Calculated properties

GaN, Rh dopant on a Ga site (Rh_Ga), charge -1, spin 3/2, about C3v symmetry, nucleus: Ga with 4 N at 1.93 to 1.95 Å, 6.38 Å from the atom with the most spin, mean of 6 alike
functional: DD-PBE0 on HSE06 geometries
remark: the isotropic part lacks core polarization
gallium-69 contact hyperfine constant: 2.38 MHz
anisotropic part (A∥ − a_iso)/2 of the ⁶⁹Ga hyperfine interaction: 0.16 MHz

beta-Ga2O3 (space group C2/m), Ca on Ga's site next to Hf on Ga's site, charge +1, spin 1/2, on the Ga site with 6 O at a mean 2.00 Å and the Ga site with 6 O at a mean 2.00 Å, about C1 symmetry, nucleus: Ga with 6 O at 1.94 to 2.08 Å, 4.35 Å from the atom with the most spin
functional: DD-PBE0 on HSE06 geometries
remark: the isotropic part lacks core polarization
gallium-69 contact hyperfine constant: -8.71 MHz
anisotropic part (A∥ − a_iso)/2 of the ⁶⁹Ga hyperfine interaction: 0.76 MHz